Computed values

Crystal; Space group; System; Method; CBM depth below vacuum [eV]
La2CoAlO6; R-3; (11-20) surface, 10.7 Å film; r²SCAN+rVV10; 4.44
boron monoselenide; Fmm2; two-dimensional (2D) nanosheet, number of layers: 4; rVV10; 3.36
Cs2BaCd2Te4; C2/m; (010) face, 9.4-Å-thick slab; HSE12; 2.37
SrTl2O2; R-3m; two-dimensional (2D) nanosheet, number of layers: 2; vdW-DF-cx; 2.86